AgAl3 (space group P-6m2, #187); PBEsol; volume per atom 16 Å³/atom